Computed values

B4GaMn2W (space group #47) | PBEsol | lowest zone-center optical phonon frequency (negative if imaginary) 95.45 cm^-1
AlTa2W (space group #123) | optPBE-vdW | lowest zone-center optical phonon frequency (negative if imaginary) 113.8 cm^-1
O5Sn2Te (space group #114) | SevenNet-0 (machine-learned potential) | lowest zone-center optical phonon frequency (negative if imaginary) 28.20 cm^-1
VNO2Cl6 (space group Cmmm) | MACE-MPA-0+D3(BJ) (machine-learned potential) | lowest zone-center optical phonon frequency (negative if imaginary) -394.9 cm^-1